Calculated properties

Calculations on ZrPbSr₂O₆ (space group P2₁/c, No. 14) with r2SCAN with spin–orbit coupling yield a VB spin splitting of 0.00 meV, a valence-band spin-splitting coefficient α of 0.00 eV Å, a spin splitting Δ_CB of 0.00 meV and a spin-splitting strength α in the conduction band of 0.00 eV Å.
Calculations on SnCd₂Tl₃F₉ (space group P3̄m1, No. 164) with r2SCAN with spin–orbit coupling yield a VB spin splitting of 0.00 meV, a valence-band spin-splitting coefficient α of 0.00 eV Å, a spin splitting Δ_CB of 0.00 meV and a spin-splitting strength α in the conduction band of 0.00 eV Å.
With r2SCAN with spin–orbit coupling, we obtain for ZnTlSbCl₆ (space group P312, No. 149) a VB spin splitting of 0.00 meV, a valence-band spin-splitting coefficient α of 0.05 eV Å and a spin splitting Δ_CB of 250 meV.
With r2SCAN with spin–orbit coupling, we obtain for TlKCs₂Cl₄ (space group P2/m, No. 10) a VB spin splitting of 0.00 meV, a valence-band spin-splitting coefficient α of 0.00 eV Å, a spin splitting Δ_CB of 0.00 meV and a spin-splitting strength α in the conduction band of 0.00 eV Å.
Calculations on Tl₅Se₂Br (space group I4/mcm, No. 140) with r2SCAN with spin–orbit coupling yield a VB spin splitting of 0.00 meV, a valence-band spin-splitting coefficient α of 0.00 eV Å, a spin splitting Δ_CB of 0.00 meV and a spin-splitting strength α in the conduction band of 0.00 eV Å.
With r2SCAN with spin–orbit coupling, we obtain for yellow-phase caesium tin iodide a VB spin splitting of 0.00 meV, a valence-band spin-splitting coefficient α of 0.00 eV Å, a spin splitting Δ_CB of 0.00 meV and a spin-splitting strength α in the conduction band of 0.00 eV Å.
With r2SCAN with spin–orbit coupling, we obtain for InRb₃OS₂ (space group C2/m, No. 12) a VB spin splitting of 0.00 meV, a valence-band spin-splitting coefficient α of 0.00 eV Å, a spin splitting Δ_CB of 0.00 meV and a spin-splitting strength α in the conduction band of 0.00 eV Å.
Calculations on TaCuBaSe₄ (space group P2₁/m, No. 11) with r2SCAN with spin–orbit coupling yield a VB spin splitting of 0.00 meV, a valence-band spin-splitting coefficient α of 0.00 eV Å, a spin splitting Δ_CB of 0.00 meV and a spin-splitting strength α in the conduction band of 0.00 eV Å.
Calculations on C₇H₁₃N₃O₅ (space group P2₁, No. 4) with r2SCAN with spin–orbit coupling yield a VB spin splitting of 0.00 meV and a spin splitting Δ_CB of 0.00 meV.
With r2SCAN with spin–orbit coupling, we obtain for Y2Br2Cl (space group C2/m) a VB spin splitting of 0.00 meV, a valence-band spin-splitting coefficient α of 0.00 eV Å, a spin splitting Δ_CB of 0.00 meV and a spin-splitting strength α in the conduction band of 0.00 eV Å.
With r2SCAN with spin–orbit coupling, we obtain for rutile TiO2 (space group P42/mnm) a VB spin splitting of 0.00 meV, a valence-band spin-splitting coefficient α of 0.00 eV Å, a spin splitting Δ_CB of 0.00 meV and a spin-splitting strength α in the conduction band of 0.00 eV Å.
With r2SCAN with spin–orbit coupling, we obtain for C₁₀H₁₀ClCrNO₃ (space group P1̄, No. 2) a VB spin splitting of 0.00 meV, a valence-band spin-splitting coefficient α of 0.00 eV Å, a spin splitting Δ_CB of 0.00 meV and a spin-splitting strength α in the conduction band of 0.00 eV Å.
With r2SCAN with spin–orbit coupling, we obtain for In₂BaSe₄ (space group Cccm, No. 66) a VB spin splitting of 0.00 meV, a valence-band spin-splitting coefficient α of 0.00 eV Å, a spin splitting Δ_CB of 0.00 meV and a spin-splitting strength α in the conduction band of 0.00 eV Å.
With r2SCAN with spin–orbit coupling, we obtain for C₈H₁₂N₂O₄S₂Zn (space group P2₁, No. 4) a VB spin splitting of 1 meV and a spin splitting Δ_CB of 0.00 meV.
Calculations on CaS2 (space group I4/mcm) with r2SCAN with spin–orbit coupling yield a VB spin splitting of 0.00 meV, a valence-band spin-splitting coefficient α of 0.00 eV Å, a spin splitting Δ_CB of 0.00 meV and a spin-splitting strength α in the conduction band of 0.00 eV Å.
With r2SCAN with spin–orbit coupling, we obtain for C₁₇H₁₅BrO (space group C2, No. 5) a VB spin splitting of 4 meV, a valence-band spin-splitting coefficient α of 0.05 eV Å and a spin splitting Δ_CB of 1 meV.
Calculations on C6H6As2Cl4N2 (space group P-1) with r2SCAN with spin–orbit coupling yield a VB spin splitting of 0.00 meV, a valence-band spin-splitting coefficient α of 0.00 eV Å, a spin splitting Δ_CB of 0.00 meV and a spin-splitting strength α in the conduction band of 0.00 eV Å.
Calculations on Li₃TlN₄O₁₂ (space group R32, No. 155) with r2SCAN with spin–orbit coupling yield a VB spin splitting of 1 meV, a spin splitting Δ_CB of 20 meV and a spin-splitting strength α in the conduction band of 0.10 eV Å.
With r2SCAN with spin–orbit coupling, we obtain for C₁₃H₉ClN₂O₄ (space group P1̄, No. 2) a VB spin splitting of 0.00 meV, a valence-band spin-splitting coefficient α of 0.00 eV Å, a spin splitting Δ_CB of 0.00 meV and a spin-splitting strength α in the conduction band of 0.00 eV Å.
With r2SCAN with spin–orbit coupling, we obtain for CuNa₃O₂ (space group Ibam, No. 72) a VB spin splitting of 0.00 meV, a valence-band spin-splitting coefficient α of 0.00 eV Å, a spin splitting Δ_CB of 0.00 meV and a spin-splitting strength α in the conduction band of 0.00 eV Å.
With r2SCAN with spin–orbit coupling, we obtain for ZrAsO4 (space group Cm) a VB spin splitting of 2 meV and a spin splitting Δ_CB of 6 meV.
Calculations on AsS₅F (space group P1, No. 1) with r2SCAN with spin–orbit coupling yield a VB spin splitting of 0.00 meV, a valence-band spin-splitting coefficient α of 0.12 eV Å and a spin splitting Δ_CB of 0.00 meV.
With r2SCAN with spin–orbit coupling, we obtain for K2NaCo(CN)6 (space group P21/c) a VB spin splitting of 0.00 meV, a valence-band spin-splitting coefficient α of 0.00 eV Å, a spin splitting Δ_CB of 0.00 meV and a spin-splitting strength α in the conduction band of 0.00 eV Å.
Calculations on NaSi₂N₃ (space group Cmc2₁, No. 36) with r2SCAN with spin–orbit coupling yield a VB spin splitting of 0.00 meV and a spin splitting Δ_CB of 0.00 meV.